First-principles data

bismuth niobate [Cmmm, orthorhombic] by TPSS -> mean electron effective mass 0.56 m_e
Hf3Si5C8 [P-4] by rSCAN -> mean electron effective mass 0.50 m_e
Ga3Se2S [Cm, monoclinic] by PBE+D3(BJ) -> mean electron effective mass 0.14 m_e
In2Ga2Se3Te [P3m1] by r2SCAN+D3(BJ) -> mean electron effective mass 0.13 m_e
maricite sodium manganese(II) phosphate, -1% biaxial strain in the (100) plane by r²SCAN (remark: not the ground state) -> mean electron effective mass 0.46 m_e
CdZnSn4O10 [Amm2, orthorhombic], on the lattice of MgZnSn4O10 by r²SCAN -> mean electron effective mass 0.25 m_e
cubic perovskite barium titanium oxide, +1% uniaxial strain along [110], other dimensions held by r²SCAN -> mean electron effective mass 0.65 m_e; vs lab value: BaTiO3 (P4mm): electron mass 6.5 m_e (n-type)
cubic perovskite CaHfO3 [Pm-3m], at 6 GPa by rVV10 -> mean electron effective mass 0.51 m_e
TaNbO5 [Pmc21, orthorhombic], -3% uniaxial strain along [100] by r²SCAN (remark: doubtful) -> mean electron effective mass 0.68 m_e
HfPtS2Se2 [P2/m] by PBE+D3(BJ) (remark: doubtful) -> mean electron effective mass 0.44 m_e
PbTi2SnO6 [P4/mmm, tetragonal], at 6 GPa by GGA-PBEsol (remark: doubtful) -> mean electron effective mass 0.63 m_e
HgNI [P21/c, monoclinic], at 4 GPa by r²SCAN -> mean electron effective mass 0.26 m_e
Li2Sr6SbAsO12 [R-3, rhombohedral] by r²SCAN -> mean electron effective mass 0.45 m_e
In2SeS [R3m, rhombohedral] by optB88-vdW -> mean electron effective mass 0.08 m_e
zinc-blende ZnSe [F-43m] by GGA-PBEsol -> mean electron effective mass 0.09 m_e; vs lab value: electron mass 0.16 m_e (zone-centre band edge, estimated for 0 K)
PtPdS4, nanosheet, -3% biaxial strain in its plane by rev-vdW-DF2 -> mean electron effective mass 0.50 m_e
Sc2GaBiO6 [Cm, monoclinic] by r²SCAN -> mean electron effective mass 1.11 m_e
germanium monotelluride, nanosheet by WC (remark: doubtful) -> mean electron effective mass 0.10 m_e
ilmenite-type lithium tantalate [R-3, rhombohedral] by r²SCAN (remark: doubtful) -> mean electron effective mass 2.88 m_e
NaAg4Cl5 [C2/m, monoclinic] by GGA-PBE -> mean electron effective mass 0.30 m_e
BaPbZr2O6 [Pmm2, orthorhombic] by r2SCAN+rVV10 -> mean electron effective mass 0.71 m_e
Al3PAs2 [Imm2, orthorhombic], -1% uniaxial strain along [010] by GGA-PBEsol (remark: doubtful) -> mean electron effective mass 0.31 m_e
Cu2ZnHfSe4 [I-42m, tetragonal] by SCAN (remark: doubtful) -> mean electron effective mass 0.57 m_e
Sc2GaB3N6 [Cm, monoclinic] by GGA-PBEsol (remark: doubtful) -> mean electron effective mass 0.72 m_e
ZrTiCl8 [P2, monoclinic], +1.5% biaxial strain in the (001) plane by r²SCAN (remark: doubtful) -> mean electron effective mass 5.81 m_e
Ti2ZrSnO8 [I-4, tetragonal], -2.4% uniaxial strain along [001] by GGA-PBEsol (remark: doubtful) -> mean electron effective mass 3.33 m_e
ScZnAlO4 [R3m], +1.5% biaxial strain in the (0001) plane, other dimensions held by GGA-PBE -> mean electron effective mass 0.40 m_e
GeSiO4 [F-43m, cubic] by PBE+U -> mean electron effective mass 0.48 m_e
WMo3S8 [P-6m2], +1% biaxial strain in the (0001) plane by GFN1-xTB (tight binding) (remark: doubtful: it relaxed to a cell whose proportions differ from the given one's by over 8%) -> mean electron effective mass 0.84 m_e
Ge2ZrTiO6 [Pmm2, orthorhombic] by r²SCAN -> mean electron effective mass 0.42 m_e
In3AlO6 [Cm] by GGA-PBEsol -> mean electron effective mass 0.21 m_e
MgCdZn3Se5 [R3m, rhombohedral] by RPBE -> mean electron effective mass 0.13 m_e